Calculated properties

compound & space group & case & method & remark & result \\
\hline
trigonal Al$_{3}$As$_{3}$GaSb & #156 & (11-20)-oriented surface, film 10.2 angstroms in thickness & HISS & - & computed direct band gap 2.064 eV \\
cubic RhCo$_{3}$N (rhodium cobalt nitride) & #221 & C at the N position (C$_{\mathrm{N}}$), 1 in every 8 substituted & r2SCAN & - & DOS within ~0.4 eV of E$_{F}$ 0.851 states/eV per atom; spin polarization ratio near the Fermi energy -77.79 %; highest spin moment of any atom 1.854 Bohr magnetons \\
tetragonal AuLa$_{2}$LiO$_{2}$Se$_{2}$ & #115 & neutral Se-on-Au antisite defect (Se$_{\mathrm{Au}}$), simulation box of 32 atoms & PBE0-1/3 & doubtful: the cells may differ in a second way, such as a distortion that only some of them made, so their differences needn't come from the stated change & computed largest gap near E$_{F}$ 2.199 eV; computed HOMO-LUMO gap 2.199 eV \\
rhombohedral BrSbSr$_{2}$ & #166 & neutral Br vacancy (V$_{\mathrm{Br}}$), vs. pure elements, 28 atoms/cell & PET-OMat-S+D3(BJ) (machine-learned potential) & - & E$_{f}$ 4.36 eV \\